DFT results

Formula  Space group  Case  Method  Mean Bader charge per atom for 3 Ge atoms lying 3.0 Å from the defect center [e]  Mean Bader charge per atom for 3 Ge atoms lying 3.1 Å from the defect center [e]  Mean Bader charge per atom for 7 Ge atoms lying 4.2 Å from the defect center [e]  Mean Bader charge per atom for 3 Ge atoms lying 5.0 Å from the defect center [e]  Mean Bader charge per atom for 3 Ge atoms lying 5.1 Å from the defect center [e]
diamond-cubic Ge  Fd-3m  substitutional As impurity complexed with a substitutional Si impurity, +1 charge state, lattice parameters fixed at experimental values  r2SCAN  -0.07  0.11  0.01  0.01  0.00